{"formula": "3-layer stack of WSi2N4 in AbBcBbA BaAcAaB AbBcBbA stacking", "case": "sites lettered from the bottom, anions in capitals", "xc": "DFT-LDA", "remark": "not checked against measurements", "valence band maximum relative to the vacuum above [eV]": -5.265, "conduction band minimum relative to the vacuum above [eV]": -3.280}
{"formula": "the reaction Ti(N(CH3)2)4(g) + 1/2 [AlCl3]2(g) + 3/2 H2(g) → TiAl(s) + 2 HN(CH3)2(g) + 2 CH3NCH2(g) + 3 HCl(g)", "xc": "ωB97M(2) with measured sublimation enthalpies and rev-vdW-DF2's formation energy of the solid", "remark": "the same calculation in ωB97M-V missed its lab check", "reaction enthalpy at 298 K [eV]": 6.58}
{"formula": "an isolated pair of neutral Al and Re atoms", "case": "lowest electronic state found, relative to the separate atoms", "xc": "scalar-relativistic PBE0", "remark": "not checked against measurements", "interaction energy (0.25 Å apart) [eV]": 9168.5, "interaction energy (0.3 Å apart) [eV]": 5829.2, "interaction energy (0.35 Å apart) [eV]": 3900.6, "interaction energy (0.4 Å apart) [eV]": 2715.6, "interaction energy (0.45 Å apart) [eV]": 1938.6, "interaction energy (0.5 Å apart) [eV]": 1402.2}
{"formula": "H2 adsorbed on Ru(0001) precovered with 1.9 dmbd per nm²", "case": "1.59 nm² cell, dmbd: 2,3-dimethylbutadiene", "xc": "rev-vdW-DF2", "remark": "this method missed its lab check on clean surfaces; an adsorbed state may be short-lived", "adsorption energy (negative if bound) [eV]": -0.47}
{"formula": "ordered Ga0.125Al0.875N", "sg": "Cm, #8", "case": "Ga-site Bi (Bi_Ga), an ordered alloy", "xc": "DD-RSH-CAM", "distance from the Bi atom to its nearest neighbour, N (charge -1) [Å]": 2.22, "displacement of the Bi atom from the lattice site (charge -1) [Å]": 0.27, "distance from the Bi atom to its nearest neighbour, N (charge -2) [Å]": 2.24, "displacement of the Bi atom from the lattice site (charge -2) [Å]": 0.38}
{"formula": "Lu-substituted m-phase HfO2 (P21/c) with a Lu cation fraction of 12.5% and a compensating O-vacancy fraction of 3.12%", "case": "stress-free, one quasi-random Hf28Lu4O62 cell", "xc": "r2SCAN+rVV10", "mean static permittivity (at fixed strain)": 16.4, "lowest principal static permittivity (at fixed strain)": 14.0, "middle principal static permittivity (at fixed strain)": 16.9, "highest principal static permittivity (at fixed strain)": 18.3}
{"formula": "a-Si3N4 surface bearing 4.3 NH2 groups and 4.3 NH groups per nm²", "case": "reaction [C6H4S]H* + RuO4 → [C6H4S]ORuO2(OH)* at a full inhibitor layer of benzenethiol (bound by PhSH + NH2* → C6H5S* + NH3; 3.4 per nm²), 1.16 nm² cell", "xc": "r2SCAN+rVV10", "remark": "one patch of a glass that a learned potential made; the slab has a lower form", "Bader charge of the reacting C atom at the transition state [e]": 0.05, "Bader charge of the reacting H atom at the transition state [e]": 0.23}
{"formula": "Si(100)-(2×1) with one F on each dimer atom and adsorbed SF6", "case": "coverage 0.85 per nm², reacted: split into SF4 (unbound) and 2 × F (on Si), 2 S-F bonds opened", "xc": "RPBE-D3//r2SCAN+rVV10", "remark": "not checked against measurements; other products may be lower", "reactive adsorption energy from the gas (negative if exothermic) [eV]": -4.02}
{"formula": "dissociation of Mo(NH)(CO)* into Mo(CO)* and NH* on Mo/N-terminated β-Mo2N(001)", "xc": "optB88-vdW//rev-vdW-DF2", "remark": "this method puts whole depositions too far uphill", "reaction energy (each species adsorbed separately) [eV]": 0.42}
{"formula": "dissociation of adsorbed Ta(NH)I5 to adsorbed TaI5 and NH on N-terminated ε-TaN(10-11)", "xc": "harmonic transition-state theory on optB88-vdW//rev-vdW-DF2", "remark": "the same calculation in rev-vdW-DF2 missed its lab check on barriers; a pose with a barely broken bond is lower; the path may rise further; the barrier may be far too high, as the path may not begin at the reactant's lowest pose; only an estimate, as no saddle converged; a reactant or product has no intact minimum", "log10 of the forward rate constant in s⁻¹ (200 °C)": 10.7, "log10 of the forward rate constant in s⁻¹ (300 °C)": 11.1, "log10 of the forward rate constant in s⁻¹ (400 °C)": 11.4}
{"formula": "gaseous TiCl3(NEt2)", "xc": "PBE0-D3(BJ)", "shortest Ti-Cl distance (centre to ligand) [Å]": 2.190, "longest Ti-Cl distance (centre to ligand) [Å]": 2.209, "Ti-N distance (centre to ligand) [Å]": 1.820, "intrinsic atomic orbital charge on the central Ti [e]": 1.22, "Bader charge on the central Ti [e]": 2.07}
{"formula": "clean (110) surface of RuAl", "case": "F atom (bonded to Ta; F-Ta 1.88 Å) of intact adsorbed TaF5, coverage 1.00 per nm²", "xc": "r2SCAN on r2SCAN+rVV10 geometries", "remark": "a charge-transfer final state, so the main line may lie higher", "Bader charge of F (with the core hole, counting its charge) [e]": 0.03, "adsorbate's gain of Bader electrons with the core hole (which overstates the charge transfer)": 0.76}
{"formula": "zinc-blende Ge0.5Si0.5", "sg": "F-43m, #216", "case": "B interstitial (B_i), ordered model, charge +1", "xc": "PBEsol (partly with r2SCAN force constants) + T-matrix", "remark": "not checked against measurements; from a small supercell, whose images affect the defect strongly; the real, disordered material conducts heat much less well", "resonant phonon-scattering frequency [THz]": 4.4}
{"formula": "amorphous InGaZnO4 with a low mass density of 4.75 g cm⁻³", "case": "In atom (bonded to 5 O; 3.81 Å from the defect) at an O vacancy holding two H (charge 0; as two H on metals; the missing O was bonded to 2 In and 1 Zn; nearest metals In at 2.1 Å, In at 2.5 Å, Zn at 2.5 Å, Zn at 2.6 Å and Zn at 3.7 Å)", "xc": "HSE06 on r2SCAN geometries", "remark": "such values missed their lab check, which had only other elements; a learned potential made the glass", "quadrupole coupling C_Q of ¹¹⁵In [MHz]": 238}
{"formula": "reaction CH* → C* + H* on Si-terminated hexagonal MoSi2(10-11)", "xc": "rev-vdW-DF2", "remark": "not checked against measurements", "reaction energy (each species adsorbed separately) [eV]": 0.16}
{"formula": "Cl atom loss from gaseous AuCl2 to form AuCl", "xc": "B2GP-PLYP-D3(BJ)//ωB97X-D3(BJ)", "remark": "not checked against measurements", "bond dissociation energy at 0 K [eV]": 2.45}
{"formula": "fluorite-type PtSn2", "sg": "Fm-3m, #225", "case": "r2SCAN structure", "xc": "HSE", "mean Fermi velocity [×10⁵ m/s]": 11.4}
{"formula": "Ta_Rh defect 5.2 Å below the Rh(110) surface", "xc": "RPBE on rescaled rev-vdW-DF2 geometries", "remark": "the same calculation in rev-vdW-DF2 missed its lab check on pure metals", "substitution energy (Ta taken from solid Ta, Rh returned to solid Rh) [eV]": -2.10}
{"formula": "reactant complex of the gas-phase abstraction Ru(CH3)Cp(CO)2 + H → Ru(CH2)Cp(CO)2 + H2", "case": "doublet", "xc": "PBE0-D3(BJ)//ωB97X-D3(BJ)", "remark": "not checked against measurements", "enthalpy at 298 K relative to the separated reactants [kJ/mol]": -0.5}
{"formula": "Al2O3 (amorphous, initially bare) after 2-for-1 substitution of F for O at 7.2 O sites per square nanometer", "case": "removal of one surface atom as AlF3(g), 1.11 nm² cell", "xc": "RPBE//r2SCAN+rVV10", "remark": "not checked against measurements; a rebuilt layer, which a real surface needn't reach; an upper bound; one patch of a glass that a learned potential made; the slab may be too thin", "removal energy (at the easiest site found, with any ligands taken from the surface) [eV]": 3.49}
{"formula": "in-layer tungsten interstitial in freestanding single-layer 2H-WS2 biaxially stretched by 4%", "xc": "rev-vdW-DF2", "most stable charge with Fermi level in mid gap [e]": 0.00}
{"formula": "wurtzite gallium(III) nitride", "sg": "P63mc, #186", "case": "Co interstitial (Co_i), charge +1, spin 1, about C3v symmetry, nucleus: Co with 6 N at 2.13 to 2.41 Å and 6 Ga at 2.26 to 2.56 Å, part of the defect and with the most spin", "xc": "r2SCAN on HSE06 geometries", "net spin on the atom (in its Voronoi cell) [electrons]": 1.772}
{"formula": "reaction Mo((CH3)3CN)2(N(CH3)2)* → Mo((CH3)3CN)2* + N(CH3)2* on Mo(111)", "xc": "optB88-vdW//rev-vdW-DF2", "remark": "the same calculation in rev-vdW-DF2 missed its lab check", "activation barrier from the adsorbed reactant [eV]": 0.13}
{"formula": "gadolinium and niobium co-doped tetragonal-phase Hf0.5Zr0.5O2 (P42/nmc), at 12.5% and 12.5% of cation sites, respectively", "case": "stress-free, one quasi-random Hf12Zr12Gd4Nb4O64 cell", "xc": "GGA-PBEsol", "remark": "not checked against measurements; 4f levels left out", "theoretical band gap (counting any defect levels) [eV]": 3.3}
{"formula": "isolated neutral Ni–Xe diatomic system", "case": "lowest electronic state found, relative to the separate atoms", "xc": "scalar-relativistic PBE0", "remark": "not checked against measurements", "interaction energy (0.7 Å apart) [eV]": 704.3, "interaction energy (0.8 Å apart) [eV]": 427.3, "interaction energy (0.9 Å apart) [eV]": 258.3, "interaction energy (1 Å apart) [eV]": 157.3, "interaction energy (1.1 Å apart) [eV]": 97.61, "interaction energy (1.2 Å apart) [eV]": 61.63}
{"formula": "amorphous In-Ga-Zn oxide (In:Ga:Zn = 2:1:3)", "case": "Zn atom (bonded to 4 O; 3.69 Å from the defect) at an O vacancy holding one H (charge +1; as H on metal; the missing O was bonded to 2 In, 1 Ga and 1 Zn; nearest metals In at 2.1 Å, In at 2.3 Å, Ga at 2.3 Å, Zn at 3.0 Å and Zn at 3.4 Å)", "xc": "HSE06 on r2SCAN geometries", "remark": "such values missed their lab check; a learned potential made the glass; the sign means little, as η is near 1", "quadrupole coupling C_Q of ⁶⁷Zn [MHz]": 13.1}
{"formula": "the second transition state in the aqueous cleavage of the Si-C bond of Si(OH)2F-CH3 (a cluster model of a low-k organosilicate) by F⁻", "case": "3 further explicit waters, etchant at 1 mol/L, associative path; at this point: Si-C breaks and 2 H transfers", "xc": "B3LYP-D4/C-PCM", "Si-C distance (bond to the leaving group) [Å]": 2.576, "magnitude of the imaginary frequency [cm-1]": 904}
{"formula": "amorphous TiO2 with 4.1 OH per nm²", "case": "reaction [C4H9S]* + Ru(EtCp)2 → EtCp* + [C4H9S]Ru(EtCp) (Ru(EtCp)2 = bis(ethylcyclopentadienyl)ruthenium) at a full inhibitor layer of butanethiol (bound by BuSH + OH* → C4H9S* + H2O; 2.7 per nm²), less one molecule per cell,, 1.46 nm² cell", "xc": "rev-vdW-DF2//r2SCAN+rVV10", "remark": "not checked against measurements; one patch of a glass that a learned potential made", "reaction energy (from the separated reactants to the separated products) [eV]": 1.45}
{"formula": "interfacial Ta in the Mo(110)/Si3N4(0001) coincidence interface (beta polymorph of Si3N4)", "case": "one solute atom per 1.05 nm², matched at 15:2 surface cells, rotated by 19.5°, Si3N4 strained by 3.6% and 1.5%", "xc": "r²SCAN", "remark": "this method missed its lab check; an idealized interface, with no sites tried inside the Si3N4", "Rice-Wang change in the work of separation per solute atom (negative if embrittling) (solute on the Mo fracture surface) [eV]": 0.43, "change in the work of separation per area (solute on the Mo fracture surface) [J/m²]": 0.07}
{"formula": "reactant complex of the gas-phase reaction CoCp(CO) + Si(CH3)(OSiH3)3 → Co(Si(OSiH3)3)(CH3)Cp(CO)", "case": "triplet; second reactant: a molecular model of a methyl; surface modeled: a low-k organosilicate", "xc": "ωB97X-D3(BJ)", "Si-C distance (bond that the reaction breaks) [Å]": 1.84, "Si-C Mayer bond order (bond that the reaction breaks)": 1.23, "Co-Si distance (bond that the reaction forms) [Å]": 3.29, "Co-Si Mayer bond order (bond that the reaction forms)": 0.02, "Co-C distance (bond that the reaction forms) [Å]": 3.32, "Co-C Mayer bond order (bond that the reaction forms)": 0.02}
{"formula": "aqueous [Pt(C2H3N3)(OH)(H2O)2]⁺", "case": "square planar, singlet, ligand bound by 1 ring N, protonated at ring N; ligand, in any protonation state: 1,2,4-triazole", "xc": "ωB97M-V/SMD//B3LYP-D4 with no outer waters", "Wiberg bond order from Pt to the ligand's ring N": 0.50, "Wiberg bond order from Pt to hydroxide": 0.57, "lowest Wiberg bond order from Pt to water": 0.27, "highest Wiberg bond order from Pt to water": 0.29}
{"formula": "amorphous In-Zn oxide (In:Zn = 5:1)", "case": "In atom (bonded to 5 O; to 4 O without the defect; 3.95 Å from the defect) at an O vacancy (charge +2; the missing O was bonded to 4 In; nearest metals In at 2.1 Å, In at 2.2 Å, In at 2.4 Å, In at 2.8 Å and In at 3.6 Å)", "xc": "r²SCAN", "remark": "such values missed their lab check, which had only other elements; a learned potential made the glass; the sign means little, as η is near 1", "quadrupole coupling C_Q of ¹¹⁵In [MHz]": 132, "field-gradient asymmetry η": 0.95}